{"compound": "AuAg4NiSn2", "space_group": "Amm2", "system": "on the lattice of AuCu4NiSn2", "method": "EV93", "density of states within about 0.2 eV of the Fermi level [states/eV per atom]": 0.341}
{"compound": "magnesium titanium carbide (MgTi3C)", "space_group": "Pm-3m, cubic", "system": "on the lattice of MgZr3C", "method": "DFT (PBEsol)", "density of states within about 0.2 eV of the Fermi level [states/eV per atom]": 0.787}